First-principles data

crystalline Ta3TiN4 on amorphous HfO2 with 2 O/nm² between them was studied in r²SCAN with HSE06 band edges (remark: a learned potential made the glass; doubtful), where its EF − Ev at the interface equals 3.947 eV. the In0.9375Al0.0625As0.5P0.5–In0.875Ga0.125P heterointerface, strained to InP (001) was studied in HSE06 + spin-orbit coupling, where its conduction-band edge of the second layer above that of the first layer equals 0.153 eV, its valence-band edge of the first layer above that of the second layer equals 0.220 eV, its calculated band gap Eg of the first layer equals 0.972 eV and its calculated band gap Eg of the second layer equals 1.345 eV. Within r²SCAN+rVV10, hexagonal ZrB2(10-11) deposited on cubic GaN(110) is found to have a d_min (film–substrate) of 2.10 Å and an interface dipole potential step ΔV of -0.49 eV. Within r²SCAN+rVV10 with dielectric-dependent hybrid r²SCAN band edges, the chalcopyrite AgGaTe2(110)/tetragonal CdZnTe2(112) [zincblende (110)] heterojunction, lattice match 2 (remark: not checked against measurements) is found to have a valence-band edge of the film above that of the substrate of 0.30 eV and a conduction-band edge of the film above that of the substrate of -0.35 eV. Within r2SCAN meta-GGA, ZnTe(110) contacted by PtGa2 is found to have a specific interfacial energy of 0.82 J m-2. Within r²SCAN+rVV10 with HSE06 band edges, F-43m CdTe(110) on P63mc CdSe(10-10) is found to have a valence-band edge of the film above that of the substrate of 0.46 eV and a conduction-band edge of the film above that of the substrate of 0.29 eV. Within r²SCAN+rVV10, hexagonal PtSb(10-10) deposited on orthorhombic Bi2TeO6(110) (remark: this method failed a lab check: work of separation) is found to have a separation work of 1.07 J m-2. Within r²SCAN+rVV10 with HSE06 band edges, the Bi(0001)–GaN(10−10) interface is found to have an Ec − EF at the interface of 1.38 eV. the Pd(111)–LaScO3(010) interface was studied in r²SCAN+rVV10, where its interfacial distance equals 1.93 Å. C49-TiSi2(021)/Si(110) interface with interstitial Cl (0.6×10¹⁴ atoms/cm²) was studied in r2SCAN meta-GGA (remark: another sort of site lies lower; an idealized interface; this method failed its lab check), where its ΔSBH for electrons (doped − undoped) equals -0.04 eV. Within r²SCAN+rVV10, hexagonal WN(0001) deposited on thortveitite-type In2Si2O7(110) is found to have a d_min (film–substrate) of 2.07 Å and an interface dipole potential step ΔV of 0.99 eV. Si0.46875Ge0.53125/Si0.875Sn0.125 on Si0.21875Ge0.78125(001) was studied in HSE06 + spin-orbit coupling, where its conduction-band edge of the second layer above that of the first layer equals -0.178 eV, its valence-band edge of the first layer above that of the second layer equals 0.113 eV, its calculated band gap Eg of the first layer equals 0.820 eV and its calculated band gap Eg of the second layer equals 0.754 eV. Within r²SCAN with HSE06 band edges, the largely disordered CaZr/amorphous HfO2 interface, with 4.5 interfacial O atoms per nm² (remark: a learned potential made the glass; doubtful) is found to have an EF − Ev at the interface of 4.566 eV. Within HSE06 hybrid DFT, interstitial H at the interface of Al(001) with As-terminated GaAs(001) (1.56×10¹⁴ atoms/cm²) (remark: an idealized interface; the same calculation in r2SCAN failed its lab check on Si and Ge) is found to have an energy of an interstitial in GaAs away from the interface, relative to the main interface site of 1.88 eV, an energy change on moving from the main interface site to an interstitial site in the interface of 0.00 eV and an energy of an interstitial in bulk Al relative to the main interface site of 0.62 eV. orthorhombic SrNbO3(010) deposited on TaN(10-10) (P-6m2) was studied in r²SCAN+rVV10, where its separation work equals 2.55 J m-2, its d_min (film–substrate) equals 2.12 Å and its contact potential difference Φ(film) − Φ(substrate) equals -3.35 eV. Within r²SCAN+rVV10, orthorhombic CaTiO3(010) deposited on rhombohedral LiCoO2(10-14) is found to have a separation work of 2.41 J m-2, a d_min (film–substrate) of 1.89 Å and an interface dipole potential step ΔV of 0.18 eV.